Calculations on the band of the C-H stretch of CH bonded to two C and Hf (8 modes per cell) at the reacting site after the step O-H* + Hf(MeCp)2Me(OMe) → O-Hf(MeCp)2Me* + MeOH on low-cristobalite SiO₂(101) (single-silanol coverage: 4.9 nm⁻²) (1.6 nm² surface cell) with r²SCAN+rVV10 (remark: not checked against measurements; the product may have lower forms) yield an infrared intensity per cell for polarization perpendicular to the surface of 6.8 km/mol.